Simulation summary

* bare W(110), reaction [C4H9S]* + SiH2(NEt2)2 → NEt2* + [C4H9S]SiH2(NEt2) (SiH2(NEt2)2 = bis(diethylamino)silane) at a full inhibitor layer of butanethiol (bound by BuSH → C4H9S* + ½ H2; 6.1 per nm²), less one molecule per cell,, 1.48 nm² cell: optB88-vdW//r2SCAN+rVV10 (remark: not checked against measurements; from a constrained structure, not a true saddle; the reference layer relaxed to a lower form) ETS − E(separated reactants) 3.77 eV, activation barrier from the adsorbed state 4.63 eV
* clean Ru(0001), bis(cyclopentadienyl)cobalt adsorbed on a full inhibitor layer of (dimethylamino)trimethylsilane (bound by SiMe3(NMe2) → SiC5H14N* + ½ H2; 1.9 per nm²), 1.57 nm² cell: rev-vdW-DF2//r2SCAN+rVV10 (remark: not checked against measurements) adsorption energy of the intact molecule, negative when bound -0.57 eV